Simulation summary

At the ωB97M-V/SMD//B3LYP-D4 with no outer waters level, [Ni(C2H3N3)(H2O)5]²⁺ dissolved in water (octahedral, triplet, ligand bound by 1 ring N, protonated at ring N; ligand, in any protonation state: 1,2,4-triazole) shows an IAO charge on Ni of 1.39 e, an intrinsic atomic orbital charge on the 1,2,4-triazole ligand of 0.19 e, an average H2O ligand charge (IAO) of 0.08 e, a q_IAO(most positive H) of 0.435 e and a Ni spin population of 1.77.
According to ωB97M-V/SMD//B3LYP-D4 with no outer waters, [Ni(C7H3NO4)(H2O)3](aq) (octahedral, triplet, ligand bound by 2 carboxyl O and 1 ring N; ligand, in any protonation state: dipicolinate) has an IAO charge on Ni of 1.38 e, an intrinsic atomic orbital charge on the dipicolinate ligand of -1.64 e, an average H2O ligand charge (IAO) of 0.09 e, a q_IAO(most positive H) of 0.434 e and a Ni spin population of 1.75.
According to ωB97M-V/SMD//B3LYP-D4 with no outer waters, the [NiI(H2O)5]⁺ cation in water (octahedral structure, 2S + 1 = 3) has an IAO charge on Ni of 1.33 e, an IAO charge q(I) of the ligand atom of -0.77 e, an average H2O ligand charge (IAO) of 0.09 e, a q_IAO(most positive H) of 0.435 e and a Ni spin population of 1.76.
At the ωB97M-V/SMD//B3LYP-D4 with no outer waters level, aqueous [Ni(C6H6NO6)(H2O)2]⁻ (octahedral, triplet, ligand bound by 1 amine N and 3 carboxyl O; ligand, in any protonation state: nitrilotriacetate) shows an IAO charge on Ni of 1.35 e, an intrinsic atomic orbital charge on the nitrilotriacetate ligand of -2.52 e, an average H2O ligand charge (IAO) of 0.08 e, a q_IAO(most positive H) of 0.432 e and a Ni spin population of 1.74.
At the ωB97M-V/SMD//B3LYP-D4 with no outer waters level, [Ni(OH)(H2O)5]²⁺ dissolved in water (octahedral quartet, three unpaired electrons) (remark: a ligand is largely a radical, so the oxidation state is only formal) shows an IAO charge on Ni of 1.46 e, an average H2O ligand charge (IAO) of 0.10 e, a net charge of the coordinated OH group in the intrinsic atomic orbital basis of 0.02 e, a q_IAO(most positive H) of 0.452 e and a Ni spin population of 1.83.